Simulation summary

crystal; symmetry; case; functional; result
Lu2NiO4; Fmmm; -; HISS; V/N 11 Å3/atom
Ge2 S1 Se3 Sn2; I4/mmm; external pressure of 4 GPa; DFT (r2SCAN); V/N 23 Å3/atom
Cd1 Hg3 S4; R3m; under uniaxial strain of +2.4% in the [11-20] direction; DFT-PBEsol; "energy relative to the unstrained structure 2.010 meV per atom; uniaxial stress (tension positive) 1.114 GPa"
C8H6S2; P21/c; under uniaxial strain of +0.75% in the [001] direction; rVV10; conduction-band effective mass 2.71 m_0
Cl6 K1 Sc2; P-31m; at the lattice parameters of KSc2Br6; DFT (r2SCAN); "avg. NN distance r_NN 2.689 Å; mean distance between the chlorine site and the 2 closest atoms 2.596 Å"
Pd6 Se1; R-3m; -; DFT-PBEsol; V/N 15 Å3/atom
As1 Hf1 Mn2 P1; P4/nmm; -; MACE-MPA-0 (machine-learned potential); "S-wave velocity of the polycrystalline material 2.154 km/s; Debye temperature (elastic) 297.5 K"
Ag1 Al4 Ni1 Ru2; P4mm; -; DFT (r2SCAN); "D_calc 7.252 g/cm^3; avg. NN distance r_NN 2.554 Å; cell parameter a 2.987 Å; lattice parameter c 12.24 Å; mean distance between the silver site and the 14 closest atoms 2.908 Å"